Calculated properties

## symmetric [1-210] tilt GB on the (30-32) plane in hcp Hf
PBEsol results
remark: not checked against measurements; may depend on the cell's size
work of separation: 3.44 J/m²

## the (21-31) twin boundary in hcp Zr
PBEsol results
remark: not checked against measurements; may depend on the cell's size; the boundary is a wide layer
work of separation: 3.17 J/m²

## Cl-decorated interface (8.2 Cl/nm²) between two Si-terminated fluorite CoSi2(111) crystals, stack given from the bottom upwards, close-packed rows parallel, two leads in alignment
r2SCAN results
remark: this method missed its lab check; an idealized interface; a lead's crystal is distorted beside the interface; a small or negative work is unsure; a lower structure may exist
work of separation (at the weakest cut): 0.11 J/m²